First-principles data

r2SCAN+rVV10 run on amorphous Ta3N5, reaction Ta-N + HF → Ta-F + H-N of one molecule with one Ta-N bond, at one 2.07 Å bond picked as typical, with the attacked Ta bonded to 5 N, and the leaving N to 3 Ta at angles of 103° and 121° to the bond (remark: a learned potential made the glass) finished: theoretical gap of the cell at Γ (before the molecule comes) = 1.72 eV
transition-state theory on optB88-vdW//r2SCAN+rVV10 run on non-crystalline SiO2 with 4.1 surface OH groups per square nanometer, reaction O-H* + MoO2Cl2 → O-MoO2Cl* + HCl at a full inhibitor layer of 1,2,4-triazole (bound by triazole + OH* → C2H2N3* + H2O; 3.4 per nm²), less one molecule per cell,, 1.45 nm² cell, gas at 10 Pa (remark: not checked against measurements; one patch of a glass that a learned potential made; the slab has a lower form; with estimated vibrations) finished: log10 of the net rate per site in s⁻¹, ignoring competing reactions (250 °C) = 1.7, log10 of the net rate per site in s⁻¹, ignoring competing reactions (400 °C) = 1.3, log10 of the net rate per site in s⁻¹, ignoring competing reactions (550 °C) = 1.0
RPBE//rev-vdW-DF2 run on surface reaction Ti(CH3C(CH2)CH3)Cl3(ads) → TiCl3(ads) + CH3C(CH2)CH3(ads) on Al-terminated Al3Ti(110) (remark: the barrier may be far too high, as the path may not begin at the reactant's lowest pose) finished: activation barrier from the adsorbed reactant = 0.28 eV
scalar-relativistic LDA run on neutral Sc atom interacting with a neutral Sn atom in vacuum, lowest electronic state found, spin-unrestricted (remark: unlike r2SCAN's) finished: net number of unpaired spins (0.45 Å apart) = 1, net number of unpaired spins (0.5 Å apart) = 1, net number of unpaired spins (0.6 Å apart) = 1
r2SCAN+rVV10 run on isolated manganese atom adsorbed on the graphene basal plane, unreacted with the surface (remark: this method missed its lab check) finished: binding energy against the free atom (positive if bound) = 0.41 eV
ωB97M-V/SMD//B3LYP-D4 run on first transition state in the aqueous cleavage of the Ga-O bond of Ga(OH)2(H2O)-OZn(OH)(H2O)2 (a cluster model of an oxide of In, Ga, Zn or Sn, such as IGZO or ITO) by HCl, 3 further explicit waters, etchant at 1 mol/L, its parts already together, a path on which the metal first binds the new group; at this point: Ga-Cl forms finished: Ga-O Wiberg bond order (bond to the leaving group) = 0.55, intrinsic atomic orbital charge on the central Ga = 1.29 e, intrinsic atomic orbital charge on the leaving O = -0.96 e, Ga-Cl Wiberg bond order (forming bond) = 0.13
r2SCAN+rVV10 run on amorphous Al2O3 with 7.2 OH per nm², full inhibitor layer of butylphosphonic acid (bound by BuPO3H2 + OH* → PC4H10O3* + H2O), 1.11 nm² cell, 5.4 molecules per nm² (remark: one patch of a glass that a learned potential made; some protons have moved; the slab has a lower form) finished: mean length of the O-Al bonds to the surface = 1.82 Å, mean Bader charge of a molecule's largest adsorbed fragment = -1.15 e, change in the cell's dipole moment from the uninhibited surface (positive if its positive end points outward) = 0.27 e Å
DFT-r2SCAN run on ZnO [No. 186], intrinsic I1 fault on the (0001) plane, with 2×10²⁰ free holes per cm³ (remark: not checked against measurements) finished: fault energy = 34.0 mJ/m²
rev-vdW-DF2 run on Nb3Si2 [P4/mbm] finished: formation energy = -0.62 eV per atom
DFT-r2SCAN run on Al at the Σ17 (530)[001] symmetric tilt grain boundary in bcc Mo, substituting on the most open Mo site, one solute atom per 0.87 nm² (remark: this method missed its lab check) finished: segregation energy from a substitutional site in bulk Mo (negative if bound) = 0.05 eV
r2SCAN ΔSCF on r2SCAN+rVV10 geometries run on HfO2(-111) (monoclinic, hydroxylated, 2.3 terminal OH nm⁻² + 2.3 bridging OH nm⁻²), C atom (bonded to O and W; one of 5 alike) of intact adsorbed W(CO)6, coverage 0.76 per nm² (remark: its lab check passed, but had no case like this; a bond of the surface opens) finished: core-level C 1s binding energy (from the vacuum level of the adsorbate-free surface, calibrated to one measured line) = 291.62 eV
ωB97X-D3(BJ) run on gaseous Ti(SH)3, name: tris(sulfanyl)titanium finished: Hirshfeld charge on the Ti atom = 0.38 e, Hirshfeld charge on each sulfanyl ligand = -0.12 e, Hirshfeld spin population on the Ti atom = 1.00, Hirshfeld spin population on each sulfanyl ligand = -0.01